G₀W₀@r²SCAN (with r²SCAN's spin-orbit coupling added) predicts that BiSbO3 (space group P21/c, monoclinic) has a minimum vertical band gap from one-shot GW with spin-orbit coupling of 3.38 eV and a calculated Eg,dir − Eg (G0W0+SOC) of 0.00 eV.